[M06-2X] AlSiO3 [P-31m]: calculated band gap = 7.19 eV
[HISS] GeSi2O6 [C2/c, no. 15]: calculated band gap = 7.78 eV